According to r2SCAN, an O atom (neighbours Zn at 1.93 Å (which has 4 O), In at 2.09 Å (5 O), In at 2.13 Å (4 O), Zn at 2.35 Å (5 O); 3.63 Å from the defect) at an O vacancy holding one H (charge 0; as H on metal; the missing O was bonded to 2 In and 1 Zn; nearest metals In at 2.3 Å, Zn at 2.5 Å, Zn at 2.6 Å, In at 2.7 Å and In at 2.8 Å) in amorphous In-Zn oxide (In:Zn = 1:5) (remark: not checked against measurements; a learned potential made the glass; the structure isn't a minimum in HSE06; this form is never the stable one in HSE06) has a ¹⁷O a_iso of -41.0 MHz, a smallest-magnitude principal value of the ¹⁷O hyperfine tensor of -31.2 MHz, a ¹⁷O HFC tensor principal value of intermediate magnitude of -31.4 MHz and a largest-magnitude ¹⁷O A-tensor principal component of -60.3 MHz. According to r2SCAN with half a core hole, an O atom (neighbours Ga at 1.87 Å (which has 4 O), In at 2.07 Å (5 O), In at 2.13 Å (4 O); 3.26 Å from the defect) at an O vacancy (charge 0; the missing O was bonded to 2 In and 1 Ga; nearest metals In at 1.9 Å, In at 1.9 Å, Ga at 3.0 Å, In at 3.1 Å and Ga at 3.5 Å) in non-crystalline InGaZnO4 (broadening width 1 eV, energies corrected to reproduce the experimental peak in ZnO) (remark: such values missed their lab check; a learned potential made the glass) has an O K-edge absorption threshold (taken at a cross-section of 0.25 Mb) of 531.02 eV, a center of gravity of the O K-edge absorption from 528 to 548 eV of 538.89 eV, an energy of the 1st of 3 peaks in the oxygen K-edge X-ray absorption spectrum of 535.9 eV, an energy of the 2nd of 3 peaks in the O K-edge XANES of 539.6 eV and an O K-edge absorption peak energy (3rd of 3 peaks) of 543.0 eV.